First-principles data

formula & system & method & remark & result \\
\hline
the reaction Rh(EtCp)(cod)* → Rh(cod)* + (EtCp)* on Rh(111) precovered with 10.2 H per nm² & 1.57 nm² cell, cod: 1,5-cyclooctadiene & harmonic transition-state theory on RPBE//rev-vdW-DF2 & the path may rise further; only an estimate, as no saddle converged; may be too fast, as any rise to the separated fragments isn't counted; the reactant is unbound in this method, so this means little & 200 °C forward rate constant, log10(k/s⁻¹) 5.3; 300 °C forward rate constant, log10(k/s⁻¹) 6.5; 400 °C forward rate constant, log10(k/s⁻¹) 7.3 \\
the reaction CHCHCCHCH2CHC* → CCHCH2CHCCHC* + H* on Pt(111) & - & harmonic transition-state theory on rev-vdW-DF2 & this method missed its lab check on barriers & 200 °C forward rate constant, log10(k/s⁻¹) 5.3; 300 °C forward rate constant, log10(k/s⁻¹) 6.7; 400 °C forward rate constant, log10(k/s⁻¹) 7.7; log10(k$_{rev}$/s⁻¹) at 300 °C, per site at unit coverages 7.3 \\
reaction ZrBr* + H* → Zr* + HBr* on Si-terminated ZrSi2(021) (axes c < a < b) & - & harmonic transition-state theory on RPBE//rev-vdW-DF2 & the path's real top is probably higher; probably too high; only an estimate, as no saddle converged & base-10 logarithm of the per-site forward rate constant in s⁻¹ at 200 °C and unit coverages -15.4; base-10 logarithm of the per-site forward rate constant in s⁻¹ at 300 °C and unit coverages -10.2; base-10 logarithm of the per-site forward rate constant in s⁻¹ at 400 °C and unit coverages -6.6 \\
bond scission in SiBr$_{2}$Cl* yielding SiBr$_{2}$* + Cl* on Si-terminated HfSi(210) (axes chosen so that b < c < a) & - & harmonic transition-state theory on RPBE//rev-vdW-DF2 & - & 200 °C forward rate constant, log10(k/s⁻¹) 11.0; 300 °C forward rate constant, log10(k/s⁻¹) 11.3; 400 °C forward rate constant, log10(k/s⁻¹) 11.5; log10(k$_{rev}$/s⁻¹) at 300 °C, per site at unit coverages 8.1 \\
Ti(CH$_{2}$)Cl$_{3}$* fragmentation step giving TiCl$_{3}$* + CH$_{2}$* on a Ti$_{5}$Si$_{3}$(0001) slab with an Si/Ti mixed termination & - & harmonic transition-state theory on optB88-vdW//rev-vdW-DF2 & the same calculation in rev-vdW-DF2 missed its lab check on barriers; the program warned about an electronic state & 200 °C forward rate constant, log10(k/s⁻¹) 12.0; 300 °C forward rate constant, log10(k/s⁻¹) 12.3; 400 °C forward rate constant, log10(k/s⁻¹) 12.5; log10(k$_{rev}$/s⁻¹) at 300 °C, per site at unit coverages 0.4 \\
*CH$_{2}$CCH$_{2}$O → *CH$_{2}$CCH$_{2}$ + *O over Co(0001) & - & harmonic transition-state theory on r2SCAN+rVV10//rev-vdW-DF2 & the same calculation in rev-vdW-DF2 missed its lab check on barriers & 200 °C forward rate constant, log10(k/s⁻¹) 8.2; 300 °C forward rate constant, log10(k/s⁻¹) 9.0; 400 °C forward rate constant, log10(k/s⁻¹) 9.6 \\
the reaction HI* → H* + I* on Ru(0001) precovered with 2.9 tmm per nm² & 1.02 nm² cell, tmm: trimethylenemethane & harmonic transition-state theory on RPBE//rev-vdW-DF2 & - & 200 °C forward rate constant, log10(k/s⁻¹) -0.5; 300 °C forward rate constant, log10(k/s⁻¹) 1.6; 400 °C forward rate constant, log10(k/s⁻¹) 3.0; log10(k$_{rev}$/s⁻¹) at 300 °C, per site at unit coverages -7.1 \\
reaction Ni(CH2CHCH2)(Cp)* → Ni(CH2CHCH2)* + (Cp)* on Ni-terminated δ-Ni2Si(100) (axes b < a < c) precovered with 13.4 Si per nm² & 1.05 nm² cell & harmonic transition-state theory on RPBE//rev-vdW-DF2 & the surface itself rearranges; DFT didn't follow the whole path; may be too fast, as any rise to the separated fragments isn't counted & 200 °C forward rate constant, log10(k/s⁻¹) 7.2; 300 °C forward rate constant, log10(k/s⁻¹) 8.2; 400 °C forward rate constant, log10(k/s⁻¹) 8.9 \\
reaction Ni(CH2CHCH2)(Cp)* + H* → Ni(Cp)* + CH3CHCH2* on Ni/Si-terminated NiSi(010) (axes b < a < c) & - & harmonic transition-state theory on RPBE//rev-vdW-DF2 & a lower path, on which other bonds change too, may exist; the barrier may be far too high, as the path may not begin at the reactant's lowest pose; only an estimate, as no saddle converged & base-10 logarithm of the per-site forward rate constant in s⁻¹ at 200 °C and unit coverages 6.2; base-10 logarithm of the per-site forward rate constant in s⁻¹ at 300 °C and unit coverages 7.5; base-10 logarithm of the per-site forward rate constant in s⁻¹ at 400 °C and unit coverages 8.4; log10(k$_{rev}$/s⁻¹) at 300 °C, per site at unit coverages -10.1 \\
bond-breaking step SiCl$_{2}$N(CH$_{3}$)$_{2}$* → N(CH$_{3}$)$_{2}$* + SiCl$_{2}$* on the Mo/Si-terminated (110) slab of tetragonal MoSi$_{2}$ & - & harmonic transition-state theory on rev-vdW-DF2 & this method missed its lab check on barriers & 200 °C forward rate constant, log10(k/s⁻¹) 3.4; 300 °C forward rate constant, log10(k/s⁻¹) 5.1; 400 °C forward rate constant, log10(k/s⁻¹) 6.3; log10(k$_{rev}$/s⁻¹) at 300 °C, per site at unit coverages 6.4 \\
reaction Ru(dmbd)(CO)3* → Ru(dmbd)(CO)2* + CO* on Al-terminated RuAl(100) precovered with 4.3 C2H5 per nm² & 1.61 nm² cell, dmbd: 2,3-dimethylbutadiene & harmonic transition-state theory on RPBE//rev-vdW-DF2 & the saddle has no imaginary mode on a rigid slab; may be too fast, as any rise to the separated fragments isn't counted; the reactant is unbound in this method, so this means little & 200 °C forward rate constant, log10(k/s⁻¹) -23.0; 300 °C forward rate constant, log10(k/s⁻¹) -17.3; 400 °C forward rate constant, log10(k/s⁻¹) -13.3 \\
the reaction CH2OH* → CH2* + OH* on Al-terminated D023-ZrAl3(110) & - & harmonic transition-state theory on RPBE//rev-vdW-DF2 & - & 200 °C forward rate constant, log10(k/s⁻¹) 6.5; 300 °C forward rate constant, log10(k/s⁻¹) 7.8; 400 °C forward rate constant, log10(k/s⁻¹) 8.7; log10(k$_{rev}$/s⁻¹) at 300 °C, per site at unit coverages -8.5 \\
decomposition of SiHCl$_{3}$* to SiHCl$_{2}$* + Cl* over silicon-terminated NbSi$_{2}$(10$\bar{1}$2) with preadsorbed fluorine (11.7 atoms/nm²) & 1.53 nm² cell & harmonic transition-state theory on rev-vdW-DF2 & this method missed its lab check on clean surfaces' barriers; the surface itself rearranges; the layer rearranges into a lower form than its reference; the layer has a lower arrangement that the search missed; the barrier may be too high, as the path starts above the reactants' lowest state; counts from the reactant's rearranged layer; the top may be too high, as its layer is in a higher form than the reactant's; may include a further rebuilding of the surface & 200 °C forward rate constant, log10(k/s⁻¹) -4.5; 300 °C forward rate constant, log10(k/s⁻¹) -1.6; 400 °C forward rate constant, log10(k/s⁻¹) 0.4 \\
the reaction SiH2Cl2* → SiHCl2* + H* on Si-terminated C54-TiSi2(111) precovered with 4.4 CH3CH(CH3)O per nm² & 1.36 nm² cell & harmonic transition-state theory on rev-vdW-DF2 & this method missed its lab check on clean surfaces' barriers; the surface itself rearranges; the layer rearranges into a lower form than its reference; an adsorbed state may be short-lived; the layer has a lower arrangement that the search missed; counts from the reactant's rearranged layer; the top may be too high, as its layer is in a higher form than the reactant's; the search may have missed a lower arrangement of the layer; getting through the layer probably has a higher barrier & 200 °C forward rate constant, log10(k/s⁻¹) -0.3; 300 °C forward rate constant, log10(k/s⁻¹) 1.7; 400 °C forward rate constant, log10(k/s⁻¹) 3.1 \\
CHC* → C2* + H* on the Sc/Si-terminated ScSi(010) surface (lattice constants c < a < b) & - & harmonic transition-state theory on rev-vdW-DF2 & this method missed its lab check on barriers & 200 °C forward rate constant, log10(k/s⁻¹) 5.2; 300 °C forward rate constant, log10(k/s⁻¹) 6.5; 400 °C forward rate constant, log10(k/s⁻¹) 7.5; log10(k$_{rev}$/s⁻¹) at 300 °C, per site at unit coverages 4.3 \\
elementary step TiBr$_{4}$(ads) + H(ads) → TiBr$_{3}$(ads) + HBr(ads) on Al-terminated Al$_{3}$Ti(110) at a precoverage of 17.1 H nm⁻² & 1.4 nm² cell & harmonic transition-state theory on rev-vdW-DF2 & this method missed its lab check on clean surfaces' barriers; the barrier may be too high, as the path starts above the reactants' lowest state; the layer rearranges into a higher form than its reference, and a lower one may exist; the search may have missed a lower arrangement of the layer; may be too fast, as any rise to the separated fragments isn't counted & base-10 logarithm of the per-site forward rate constant in s⁻¹ at 200 °C and unit coverages -11.8; base-10 logarithm of the per-site forward rate constant in s⁻¹ at 300 °C and unit coverages -7.3; base-10 logarithm of the per-site forward rate constant in s⁻¹ at 400 °C and unit coverages -4.1 \\